First-principles data

We ran HSE06-D3//r2SCAN+rVV10 on H₂S on an AlN(10-10) slab terminated by one OH per top Al atom and one H per top N atom (not dissociated, surface concentration 1.08E14 cm-2) (remark: not checked against measurements; the surface is metastable, as it has a lower form) and found that its adsorption energy (negative if bound) is -0.42 eV. We ran r2SCAN+rVV10//rev-vdW-DF2 on AlH2(CH3) adsorbed on Al-terminated Al3Ti(110) (remark: the same calculation in rev-vdW-DF2 missed its lab check) and found that its adsorption energy (negative if bound) is -2.22 eV and its formation energy (against Al(s), CH4(g) and H2(g)) is -0.47 eV. When SiH₃(NiPr₂) adsorbed on monolayer MoS₂ (freestanding) (not dissociated, surface concentration 0.72E14 cm-2) is calculated with rev-vdW-DF2//r2SCAN+rVV10 (remark: not checked against measurements), the adsorption energy (negative if bound) is -0.52 eV. We ran HSE06-D3//r2SCAN+rVV10 on CoCp(CO)2 adsorbed on α-cristobalite SiO2(101) with 4.9 single silanols per nm² (not dissociated, surface concentration 0.61E14 cm-2) (remark: the same calculation in r2SCAN+rVV10 missed its lab check) and found that its adsorption energy (negative if bound) is -0.83 eV. When AlH₂F on Al/Ir-terminated IrAl(110) is calculated with RPBE//rev-vdW-DF2 (remark: the same calculation in rev-vdW-DF2 missed its lab check; a bond is so stretched that an adsorbate may be little more than its pieces), the adsorption energy (negative if bound) is -3.08 eV and the formation energy (against Al(s), HF(g) and H2(g)) is -3.50 eV. When RuO₂ adsorbed on Ru(0001) already carrying 15.7 Si adatoms per square nanometre (slab area 1.02 × 10⁻¹⁴ cm² per cell) is calculated with optB88-vdW//rev-vdW-DF2 (remark: the same calculation in rev-vdW-DF2 missed its lab check on clean surfaces; the layer is metastable), the adsorption energy (negative if bound) is -6.35 eV and the change in adsorption energy from the clean surface (positive if weaker) is -1.39 eV. We ran r2SCAN+rVV10 on acetylacetone (enol) adsorbed on bare Si0.5Ge0.5(100), with buckled dimers (p(2×2)) (coverage 0.82 per nm², intact) (remark: this method missed its lab check; one random arrangement of the alloy) and found that its adsorption energy (negative if bound) is -2.03 eV. When BMe3 adsorbed on TiN(111), with a full layer of NH in the places of the next N (not dissociated, surface concentration 1.08E14 cm-2) is calculated with vdW-DF2 (remark: not checked against measurements; an idealized termination), the adsorption energy (negative if bound) is -0.40 eV. We ran r2SCAN+rVV10 on RuCp2 adsorbed on Si(111), with one CH3 on each top Si atom (coverage 0.87 per nm², intact) (remark: not checked against measurements) and found that its adsorption energy (negative if bound) is -0.39 eV. When N2H4 adsorbed on Cu(111) is calculated with r2SCAN+rVV10//rev-vdW-DF2 (remark: the same calculation in rev-vdW-DF2 missed its lab check), the adsorption energy (negative if bound) is -0.99 eV and the formation energy (against NH3(g) and H2(g)) is 1.06 eV. When atomic F surface species on the Si-terminated (10-12) face of NbSi₂ is calculated with r2SCAN+rVV10//rev-vdW-DF2 (remark: the same calculation in rev-vdW-DF2 missed its lab check), the adsorption energy (negative if bound) is -5.08 eV and the formation energy (against HF(g) and H2(g)) is -1.41 eV. We ran optB88-vdW//rev-vdW-DF2 on CH3NH2 adsorbed on Ru/Si-terminated CsCl-type RuSi(110) (remark: the same calculation in rev-vdW-DF2 missed its lab check) and found that its adsorption energy (negative if bound) is -1.16 eV and its formation energy (against CH4(g), NH3(g) and H2(g)) is -0.13 eV. When H₂Se precursor or reactant on an unpassivated α-Al₂O₃(0001) surface (not dissociated, surface concentration 0.73E14 cm-2) is calculated with rev-vdW-DF2//r2SCAN+rVV10 (remark: not checked against measurements; at best metastable, as a reacted form is lower in r2SCAN+rVV10), the adsorption energy (negative if bound) is -0.89 eV. When tricarbonyl(2,3-dimethylbutadiene)ruthenium adsorbed on β-Si3N4(0001) with 6.0 NH2 and 6.0 NH per nm² (coverage 0.67 per nm², intact) is calculated with ωB97M-V//r2SCAN+rVV10 (remark: not checked against measurements), the adsorption energy (negative if bound) is -0.64 eV. We ran rev-vdW-DF2 on HfCp2Me2 adsorbed on bare RuO2(110) (not dissociated, surface concentration 0.85E14 cm-2) (remark: the same calculation in r2SCAN+rVV10 missed its lab check; at best metastable, as a reacted form is lower in r2SCAN+rVV10) and found that its adsorption energy (negative if bound) is -1.98 eV. We ran r2SCAN+rVV10 on NH₂ on unpassivated C54-TiSi₂(001) (not dissociated, surface concentration 0.64E14 cm-2) (remark: not checked against measurements; the thin slab distorts; the surface is metastable, as it has a lower form) and found that its adsorption energy (negative if bound) is -3.66 eV.